At the MACE-MPA-0 (machine-learned potential) level, AlBAs2 (space group I212121) (-3% [001] uniaxial strain, lateral dimensions fixed) shows an energy relative to the unstrained cell of 5.361 meV/atom and a uniaxial stress, positive in tension of -3.121 GPa.
At the GGA-PBEsol level, Fe3Co3Pt2 (space group Pmmm) (+2.25% [100] uniaxial strain, lateral dimensions fixed) (remark: doubtful) shows an energy relative to the unstrained cell of 4.726 meV/atom and a uniaxial stress, positive in tension of 6.622 GPa.
At the PBE+D3 level, quartz (SiO2) (space group P3221) (-3.6% [0001] uniaxial strain, lateral dimensions fixed) shows an energy relative to the unstrained cell of 6.066 meV/atom and a uniaxial stress, positive in tension of -4.516 GPa.
According to MACE-MPA-0 (machine-learned potential), SrLaFe2O6 (space group P4/mmm) (-1% uniaxial strain along [001]) has an energy relative to the unstrained cell of 0.725 meV/atom and a uniaxial stress, positive in tension of -1.934 GPa.
At the Stillinger-Weber (force field) level, a sheet of WS2 (+2% uniaxial strain in its plane, at right angles to a shortest lattice vector, other dimensions held) shows an energy relative to the unstrained cell of 4.429 meV/atom and a uniaxial stress, positive in tension of 2.473 N/m.
At the GFN1-xTB (tight binding) level, Co4NiSi10 (space group I4/m) (-2.25% equibiaxial strain in (001)) shows an energy relative to the unstrained cell of 6.387 meV/atom and a mean in-plane stress, positive in tension of -3.160 GPa.
At the PET-OMAD-S (machine-learned potential) level, NbRu2Al (space group P4/mmm) (shear strain of +6.75% between the [110] and [001] directions) shows an energy relative to the unstrained cell of 21.76 meV/atom and a shear stress of 7.245 GPa.
At the rigid-ion Morse (force field) level, AlSc3O6 (space group R3) (+3% uniaxial strain along [0001], other dimensions held) shows an energy relative to the unstrained cell of 9.762 meV/atom and a uniaxial stress, positive in tension of 9.417 GPa.
According to MACE-MPA-0 (machine-learned potential), MgCd2O3 (space group P-3m1) (+1% equibiaxial strain in (0001)) has an energy relative to the unstrained cell of 1.646 meV/atom and a mean in-plane stress, positive in tension of 2.145 GPa.
According to PET-OMat-S (machine-learned potential), CuPt-ordered InGaSb2 (-2.4% equibiaxial strain in (0001)) has an energy relative to the unstrained cell of 10.68 meV/atom and a mean in-plane stress, positive in tension of -2.204 GPa.
At the GGA-PBE level, Pt3In3Sn2 (space group Pmm2) (-1% biaxial strain in the (100) plane) (remark: doubtful: the k-mesh, or the interpolation on it, may be too coarse) shows an energy relative to the unstrained cell of 1.422 meV/atom and a mean in-plane stress, positive in tension of -0.640 GPa.
According to GGA-PBE, Ta2O5 (space group Pmmn) (-1% equibiaxial strain in (100)) has an energy relative to the unstrained cell of 3.407 meV/atom and a mean in-plane stress, positive in tension of -3.868 GPa.
At the GGA-PBEsol level, a two-dimensional structure of Bi2Se3 (biaxial in-plane strain ε = +3.2%) shows an energy relative to the unstrained cell of 8.003 meV/atom and a mean in-plane stress, positive in tension of 0.943 N/m.
At the Stillinger-Weber (force field) level, CdZnS2 (space group P3m1) (+2% equibiaxial strain in (0001)) shows an energy relative to the unstrained cell of 8.409 meV/atom and a mean in-plane stress, positive in tension of 2.975 GPa.
At the GGA-PBE level, PdAu2In3 (space group R3m) (+0.5% equibiaxial strain in (0001)) (remark: doubtful) shows an energy relative to the unstrained cell of 0.253 meV/atom.
At the PET-OMat-S (machine-learned potential) level, CrFeB4 (space group P-6m2) (+2% [1-100] uniaxial strain, lateral dimensions fixed) shows an energy relative to the unstrained cell of 4.096 meV/atom and a uniaxial stress, positive in tension of 8.275 GPa.
According to MACE-MPA-0 (machine-learned potential), NiPdGeSi (space group Pm) (-1% equibiaxial strain in (100)) has an energy relative to the unstrained cell of 1.670 meV/atom and a mean in-plane stress, positive in tension of -1.901 GPa.
According to CHGNet 0.3.0 (machine-learned potential), L12 NbRu3 (space group Pm-3m) (-2.4% (001) biaxial strain, out-of-plane dimension fixed) has an energy relative to the unstrained cell of 28.86 meV/atom and a mean in-plane stress, positive in tension of -13.79 GPa.
At the MACE-MPA-0 (machine-learned potential) level, CaPtCdSn (space group Amm2) (-3% biaxial strain in the (010) plane) shows an energy relative to the unstrained cell of 11.27 meV/atom and a mean in-plane stress, positive in tension of -2.839 GPa.
At the GGA-PBE level, HfZr2NbO8 (space group I-4) (uniaxial strain ε = -2% along [001]) shows an energy relative to the unstrained cell of 3.957 meV/atom and a uniaxial stress, positive in tension of -5.249 GPa.
According to r²SCAN, Cu2O (space group Pn-3m) (+3% equibiaxial strain in (111)) (remark: doubtful: it includes the strain energy of another functional's geometry) has an energy relative to the unstrained cell of 6.980 meV/atom.
According to PET-OMat-S (machine-learned potential), Mo7Ag (space group C2/m) (+2% biaxial strain in the (001) plane) has an energy relative to the unstrained cell of 13.40 meV/atom and a mean in-plane stress, positive in tension of 6.577 GPa.
According to SCAN, CsSnCl2Br (space group P4/mmm) (+1% biaxial strain in the (001) plane) has an energy relative to the unstrained cell of 1.257 meV/atom and a mean in-plane stress, positive in tension of 0.643 GPa.
According to PET-OMat-S+D3(BJ) (machine-learned potential), Ga8TeSe7 (space group P3m1) (+1.5% uniaxial strain along [11-20]) has an energy relative to the unstrained cell of 1.306 meV/atom and a uniaxial stress, positive in tension of 1.119 GPa.